[PBEsol] Si: the Si(001) surface with 4 N and 2 H added, structure 4362cf: energy difference ΔE with respect to the starting configuration = -5.21 eV